First-principles data

With rev-vdW-DF2, we obtain for Nb$_6$CN$_2$ (P$\bar{3}$1m) an electronic density of states near the Fermi level (within about 0.2 eV) of 0.364 states/eV per atom.